| crystal | space group | system | theory | remark | result |
|---|---|---|---|---|---|
| Fe4Ni | Fmmm | - | EAM (force field) | - | shear modulus (Hill average) 54.33 GPa; Young's modulus (Hill average) 148.1 GPa; Poisson's ratio (Hill average) 0.363; longitudinal speed of sound in a polycrystal 5.563 km/s; transverse speed of sound in a polycrystal 2.578 km/s; elastic Debye temperature 383.4 K |
| Mo3 Sn1(0001) slab | #194 | 9.3-Å-thick slab | GGA-PBE | doubtful: it includes the strain energy of another functional's geometry | surface energy 1.3 J/m2 |
| Al1 B1 N2 | #31 | - | GGA-PBEsol | - | lattice constant a 2.821 Å; lattice constant b 5.044 Å; lattice constant c 4.498 Å; density 3.415 g/cm³; mean distance to the nearest neighbour 1.636 Å; mean distance from Al to its 4 nearest neighbours 1.852 Å |
| cubic Ag<sub>2</sub>O(111) slab | - | 5.6-Å-thick slab | r²SCAN | - | electron affinity 4.6 eV |
| pyrite-type ZnSe<sub>2</sub> | - | I atom occupying a Se lattice site (ISe), site fraction 1/16 | PET-OMat-S+D3(BJ) (machine-learned potential) | - | substitution energy 0.6 eV |
| Se2 Sn1 Te2 Ti1 | #6 | ultrathin sheet, 1-layer-thick film | rev-vdW-DF2 | - | formation energy -0.5 eV/atom |
| VIr3 | I4/mmm | (100) surface, 7.6 Å film | GGA-PBEsol | - | surface energy 3.4 J/m2 |
| Al1 As6 Ga4 In1 | #156 | - | PET-MAD-S 1.6+D3(BJ) (machine-learned potential) | - | bulk modulus 65 GPa |
| Al1 Ga1 In4 P6 | #6 | neutral H interstitial (H<sub>i</sub>), 24-atom supercell | r²SCAN | - | computed widest gap near the Fermi level 1.072 eV; computed gap between filled and empty levels 0.000 eV |
| Ti1 W1 | #65 | - | optB88-vdW | - | density of states within about 0.2 eV of the Fermi level 1.421 states/eV per atom; mean Fermi velocity 4.055 10⁵ m/s |
| Ta2O5 | Cmmm | (010) surface, 13.1 Å film | GGA-PBEsol | doubtful: it includes the strain energy of another functional's geometry | surface energy 0.8 J/m2 |
| ordered Sn<sub>0.625</sub>Si<sub>0.375</sub> | #215 | - | GFN1-xTB (tight binding) | - | volume 29 Å³/atom |
| Ir11 Ni1 | #187 | Cu atom occupying an Ir lattice site (CuIr) (site 5 of 6), 9.09% Cu doping | GGA-PBEsol | - | density of states within about 0.4 eV of the Fermi level 1.259 states/eV per atom |
| cubic perovskite KMnF<sub>3</sub> | - | Fe atom occupying a Mn lattice site (FeMn), site fraction 1/8 | GGA-PBE | - | net spin moment of the cell 1 μB; largest spin moment on one atom 4.473 μB |
| SC16 GaAs(001) slab | #205 | 7.1-Å-thick slab | r²SCAN | - | mean distance to the nearest neighbour 2.424 Å; distance between the film's outermost nuclei 6.246 Å; shortest distance between two atoms 2.407 Å |
| Cl1 O1 V1 | #59 | - | r²SCAN+rVV10 | - | magnetic moment 0.7 μB/atom |